DFT results

Compound  Symmetry  Case  Theory  Remark  Result
diamond cubic Si  -  substitutional gold, defects of charge +1 at 1 × 10²⁰ cm⁻³, no scattering by free electrons or holes  r²SCAN + T-matrix and Boltzmann transport  this method missed its lab check on dopants that give free carriers; rough, as its electronic state depends on the k-points; rough, as an atom is too loosely held to be harmonic; sensitive to a small gap between the defect's levels  average rate of phonon scattering by defects at 1 THz from bond-stiffness changes alone 500 ns⁻¹; average rate of phonon scattering by defects at 1.5 THz from bond-stiffness changes alone 330 ns⁻¹; average rate of phonon scattering by defects at 2 THz from bond-stiffness changes alone 110 ns⁻¹; average rate of phonon scattering by defects at 3 THz from bond-stiffness changes alone 65 ns⁻¹; average rate of phonon scattering by defects at 4 THz from bond-stiffness changes alone 120 ns⁻¹; average rate of phonon scattering by defects at 6 THz from bond-stiffness changes alone 120 ns⁻¹
reaction Rh(cod)(Cp)* → Rh(cyclo[CH2CH2CHCHCH2CHCHCH])(Cp)* + H* on Rh(111)  -  cod: 1,5-cyclooctadiene  harmonic transition-state theory on r²SCAN+rVV10//rev-vdW-DF2  the same calculation in rev-vdW-DF2 missed its lab check on barriers; a bond is so stretched that an adsorbate may be little more than its pieces; the slab's lower magnetic state isn't used  base-10 logarithm of the per-site reverse rate constant in s⁻¹ at 300 °C and unit coverages -10.5
bilayer of MoSSe (S-Mo-Se from the bottom) sliding from AbA BaB to AbA CbC stacking  -  sites labeled bottom to top, uppercase for anions and lowercase for cations  LDA  not checked against measurements  maximum interlayer shear stress for sliding out of AbA BaB stacking 800 MPa
gaseous Ga(SiCl3)Cl2  -  name: dichloro(trichlorosilyl)gallium  ωB97X-D3(BJ)  -  Hirshfeld charge of the gallium atom 0.41 e; Hirshfeld charge on the trichlorosilyl ligand -0.02 e; Hirshfeld charge per terminal Cl on the central Ga atom -0.20 e
uncovered (0001) face of ruthenium  -  C atom (bonded to 3 H and C) of intact adsorbed BuNH2, surface coverage 0.99 nm⁻²  RPBE ΔSCF on r²SCAN+rVV10 geometries  not checked against measurements  core-level C 1s binding-energy shift (relative to C bonded to 3 H and C in gaseous BuNH2, after adding the adsorbate-free surface's work function) -1.07 eV
cyclo[CH(Si)CHCHCHCH] adsorbed on Co/Si-terminated CoSi(100)  -  -  rev-vdW-DF2  this method missed its lab check  reaction energy to form it from the gases SiH4, CH4 and H2 4.43 eV
low-density amorphous InGaZnO4 (mass density 4.75 g/cm³) containing an O_i defect  -  site relaxing to an O–O peroxide dimer in the 0 charge state, with neighbors Ga at 1.91 Å and Zn at 2.03 Å on one end, Ga at 1.89 Å and Zn at 2.20 Å on the other  HSE06 (relaxed in HSE06)  a learned potential made the glass; not checked against measurements, and a related check on crystals missed; one site in one model; a lower form of another sort isn't counted  (0/1-) defect level below the bottom of the conduction band 0.57 eV; (1-/2-) defect level below the bottom of the conduction band 1.47 eV; acceptor ionization energy (0/1-) 2.20 eV; (1-/2-) defect level above the top of the valence band 1.29 eV
β-Si3N4(0001) (6.0 OH/nm², 6.0 NH/nm²)  -  N atom (in C8H25HfN4; bonded to H, 2 C and Hf; donating an H bond to O) of reacted Hf(NMe2)4 (turned into C8H25HfN4 (with H from the slab, on O)), surface coverage 0.67 nm⁻²  PBEsol ΔSCF on r²SCAN+rVV10 geometries  not checked against measurements; the surface is metastable, as it has a lower form; other products may be lower  N 1s core-level shift with respect to N bound to 2 C and Hf in gas-phase Hf(NMe2)4 2.65 eV
alpha-quartz SiO2  P3221  P on Si's site next to S on O's site, charge +1, C1 symmetry  RPBE at r²SCAN's lattice  -  average P–O bond length over 3 bonds to the defect P 1.560 Å
Ti-substituted Hf0.5Zr0.5O2 with the tetragonal P42/nmc structure and an Ti cation fraction of 6.25%  -  coherent with the (001) plane of the polar phase at +1% biaxial strain, in its own most stable orientation, one SQS supercell (Hf15Zr15Ti2O64)  LDA  the same calculation in r2SCAN+rVV10 missed its lab check; the tetragonal cell is distorted, and is tetragonal only on average  energy above the polar Pca2_1 film 34.8 meV per formula unit
4H-SiC  P63mc  Ta on Si's site, on the quasi-cubic site of Si, net spin 0 μB at charge +1 and 1 μB at charge 0  HISS  such values missed their lab check  relaxation energy in charge state +1, from the equilibrium geometry of charge state 0 0.41 eV; Huang–Rhys S of the final charge state +1 after a vertical transition at the geometry of charge state 0 9.9; 1D effective phonon energy ħΩ, charge +1, +1/0 CCD 35 meV; relaxation energy in charge state 0, from the equilibrium geometry of charge state +1 0.37 eV; Huang–Rhys S of the final charge state 0 after a vertical transition at the geometry of charge state +1 9.3; 1D effective phonon energy ħΩ, charge 0, +1/0 CCD 33 meV
the gas-phase ion-pair formation e⁻ + AuO → Au⁺ + O⁻ + e⁻  -  -  CCSD(T)//ωB97X-D3(BJ)  not checked against measurements; includes a large, rough spin-orbit shift  thermochemical threshold at 0 K 9.95 eV
thiophene adsorbed on bare anatase TiO2(101)  -  coverage 0.86 per nm², intact  HSE06-D3//r²SCAN+rVV10  not checked against measurements  E_ad (negative values indicate attraction to the surface) -0.85 eV
monoclinic ZrO2  -  interstitial oxygen, q = 0, 3-fold coordinated O site, host O–Zr bond lengths 2.05–2.16 Å  r2SCAN  -  O Bader charge (mean of 2 atoms, 2.6 Å from defect centre) -1.35 e; O Bader charge (mean of 2 atoms, 2.7 Å from defect centre) -1.30 e; O Bader charge (mean of 2 atoms, 2.9 Å from defect centre) -1.35 e; net Bader charge of one zirconium atom located 3.1 Å from the centre of the defect 2.66 e; net Bader charge of one oxygen atom located 3.1 Å from the centre of the defect -1.36 e; net Bader charge of one zirconium atom located 3.2 Å from the centre of the defect 2.66 e
zinc-blende InP  No. 216  pair made of silicon substituting for indium and antisite phosphorus on the indium sublattice, charge state +1, Cs symmetry  RPBE at r²SCAN's lattice  the defect has a further local mode, which wasn't calculated; further local modes may be missing  average distance between the defect Si and its 2 neighbouring P atoms in a supercell of 64 lattice sites sampled at a single k-point 2.259 Å; interatomic distance d_P–P from the defect P, averaged over 3 adjacent P atoms (single-k-point calculation, 64-site supercell) 2.297 Å
monoclinic ordered In0.125Al0.875N  No. 8  bismuth substituting for indium, atomically ordered alloy  DD-RSH-CAM  -  d_NN(Bi–N) at q = -1 2.20 Å; bismuth displacement from the lattice site in the -1 charge state 0.27 Å
SiCl4 adsorbed on the bare (110) facet of Mo  -  molecular adsorption, coverage 0.89 nm⁻²  RPA@PBEsol//r²SCAN+rVV10  not checked against measurements; at best metastable, as a reacted form is lower in r2SCAN+rVV10  E_ad (negative values indicate attraction to the surface) -0.43 eV
HfF4(100)  -  ligand transfer F* + Ga(NMe2)3 → NMe2* + GaF(NMe2)2, which hands NMe2 to a top Hf atom (originally bonded to 6 F), 1.52 nm² cell  transition-state theory on r²SCAN+rVV10  this method missed its lab check on barriers; a higher saddle may lie on the way; a lower path may exist; the products lie above the transition state  common logarithm of the elementary-step rate constant in s⁻¹ at 150 °C, referenced to the adsorbed state 2.6; common logarithm of the elementary-step rate constant in s⁻¹ at 250 °C, referenced to the adsorbed state 4.4; common logarithm of the elementary-step rate constant in s⁻¹ at 350 °C, referenced to the adsorbed state 5.7
the gas-phase reaction RhCl(cod) → Rh(cod) + Cl  -  cod: 1,5-cyclooctadiene  r²SCAN-D4//PBE0-D3(BJ)  not checked against measurements  BDE_298 412.1 kJ mol⁻¹
a-GaZnO (Ga:Zn = 1:2)  -  Zn atom (neighbours O at 1.94, 1.99 and 2.01 Å; H at 1.69 Å; nearest metal Zn at 2.59 Å; 1.69 Å from the defect) at interstitial H (charge -1; as H on metal; nearest metals Zn at 1.7 Å, Zn at 1.7 Å, Zn at 2.6 Å, Ga at 2.6 Å and Zn at 3.4 Å)  HSE06 on r²SCAN geometries  such values missed their lab check; a learned potential made the glass; usually not the lowest form at this charge; the sign means little, as η is near 1  zinc-67 quadrupolar coupling C_Q 17.2 MHz; η_Q 0.94
CH2C* → CHC* + H* on the Si/Ti-terminated C54-TiSi2(131) surface (lattice parameters a < b < c)  -  -  harmonic transition-state theory on rev-vdW-DF2  this method missed its lab check on barriers  log10 k_fwd (s⁻¹) at 200 °C 3.5; log10 k_fwd (s⁻¹) at 300 °C 5.3; log10 k_fwd (s⁻¹) at 400 °C 6.5; base-10 logarithm of the per-site reverse rate constant in s⁻¹ at 300 °C and unit coverages 7.9
gas-phase ion-pair formation e⁻ + AlCl3(NMe3) → AlCl3⁻ + NMe3⁺ + e⁻  -  -  PBE0-D3(BJ)//ωB97X-D3(BJ)  not checked against measurements  thermochemical threshold at 0 K 7.98 eV
wurtzite GaN with 16.7% B on the cation sublattice  -  (0001)-oriented film at +2% epitaxial strain, biaxial, one Ga40B8N48 special quasirandom structure, uniform switching through the hexagonal layered (h-BN-type) phase  PBEsol  not checked against measurements  polarization switching barrier 377.9 meV per formula unit; energy difference between the reversed and initial states at fixed dopant positions 2.3 meV per formula unit
anatase-phase TiO2 with 2 Y substituted for Ti and 1 O atom removed in a cell of 12 formula units  -  lowest-energy config. found, stress σ = 0, s.g. P1, ideal anatase axes a ≤ b  PBEsol  the same calculation in r2SCAN+rVV10 missed its lab check; the cell is polar, so this may be a frozen ferroelectric's response  polar soft-mode frequency ω_SM along a 115 1/cm; polar soft-mode frequency ω_SM along b 89 1/cm; soft-mode frequency (E ∥ c) 357 1/cm; Δε_soft/ε_ion along a 0.12; relative weight of the soft mode in the phonon part of the permittivity (E ∥ b) 0.10; c-axis soft-mode contribution normalized to the c-axis ionic dielectric constant 0.17